| Crystal | Space group | Case | Functional | Result |
|---|---|---|---|---|
| Mg2Hf5O12 | P-1 | - | DFT (r2SCAN) | total magnetic moment per atom 0.0 μB/atom |
| MoTe2O7 | P2_1/c, No. 14 | - | DFT (r2SCAN) | D_calc 5.13 g/cm^3; E_hull (compound itself excluded from the hull) -9 meV per atom; cohesive energy 4.48 eV per atom |
| Ba4Sr12LaAsS16 | P-1 | neutral S vacancy, S-rich | r2SCAN+rVV10 | ΔE_f 5.3 eV |
| Zr5Si6Se4 | P4/n, No. 85 | - | DFT (r2SCAN) | D_calc 5.61 g/cm^3; E_hull (compound itself excluded from the hull) 77 meV per atom; cohesive energy 5.45 eV per atom; Fermi-level density of states 0.32 per eV per atom |